First-principles data

| compound | space group | case | theory | remark | highest-frequency Γ mode without LO–TO splitting [cm-1] |
|---|---|---|---|---|---|
| AgCuHgSnTe4 | I-4, No. 82 | pressure: 6 GPa | PBEsol | without LO-TO splitting | 220 |
| LuSbO4 | I4_1/a, No. 88 | - | r2SCAN+D3(BJ) | without LO-TO splitting | 747 |
| CaMgAsH | P4/nmm, No. 129 | - | PBEsol | without LO-TO splitting | 883 |
| NbGa | Cmcm, No. 63 | - | MACE-MPA-0 (machine-learned potential) | without LO-TO splitting | 244 |
| bismuth oxytelluride (Bi2O2Te) | I4/mmm, No. 139 | under biaxial strain of +1.6% in the (001) plane, other dimensions fixed | r2SCAN | without LO-TO splitting | 368 |
| NiCd2Zn3O6 | R3, No. 146 | - | PET-OMat-S (machine-learned potential) | without LO-TO splitting | 528 |
| TaMo | Cmmm, No. 65 | - | r2SCAN | without LO-TO splitting | 219 |
| PdAl2 | Fm-3m, No. 225 | biaxial ε∥ = +2.4%, (001) plane | optPBE-vdW | without LO-TO splitting | 286 |